Simulation summary

At the rev-vdW-DF2 level, I adatom on Ir(111) precovered with 13.6 F atoms per nm² (lateral cell area: 1.03 nm²) shows a d_min(I–Ir), adsorbate I to surface Ir of 2.65 Å.